DFT results

TiS (P63/mmc), (10-10) surface, 13.8 Å film | GGA-PBEsol | density of states within about 0.2 eV of the Fermi level 0.854 states/eV per atom
CrSnO4 (Cmmm, orthorhombic) | GGA-PBEsol | energy of formation -1.80 eV/atom